DFT results

O diffusion along the coincidence interface of Mo(110) with Ru(0001) (matched at 15:16 surface cells, rotated by 24.7°, Ru strained by 3% and 0.9%) was studied in RPBE (remark: the same calculation in r2SCAN missed its lab check; an idealized interface), where its excess energy of O on a substitutional site over the most favorable O configuration there equals 0.29 eV and its relative energy of interstitial O, referenced to the most stable O state there equals 0.00 eV.

Within PBEsol, O diffusion along the Σ19 (331)[1-10] symmetric tilt grain boundary in fcc Cu (remark: the same calculation in r2SCAN missed its lab check) is found to have an excess energy of O on a substitutional site over the most favorable O configuration there of 0.48 eV and a relative energy of interstitial O, referenced to the most stable O state there of 0.00 eV.

Within PBEsol, O diffusion along the Σ5 (001) twist grain boundary in bcc W (remark: the same calculation in r2SCAN missed its lab check) is found to have an excess energy of O on a substitutional site over the most favorable O configuration there of 1.24 eV and a relative energy of interstitial O, referenced to the most stable O state there of 0.00 eV.

O diffusion along the coincidence interface of Ru(0001) with N-terminated TiN(111) (matched at 16:13 surface cells, rotated by 13.9°, TiN strained by 0.3% and 0.3%) was studied in RPBE (remark: the same calculation in r2SCAN missed its lab check; an idealized interface), where its excess energy of O on a substitutional site over the most favorable O configuration there equals 0.00 eV.

Within RPBE, O diffusion in bulk bcc Nb (remark: the same calculation in r2SCAN missed its lab check) is found to have an excess energy of O on a substitutional site over the most favorable O configuration there of 1.83 eV and a relative energy of interstitial O, referenced to the most stable O state there of 0.00 eV.

Within RPBE, O diffusion along the Σ7 (321)[-111] symmetric tilt grain boundary in bcc Mo (remark: the same calculation in r2SCAN missed its lab check) is found to have an excess energy of O on a substitutional site over the most favorable O configuration there of 1.14 eV and a relative energy of interstitial O, referenced to the most stable O state there of 0.00 eV.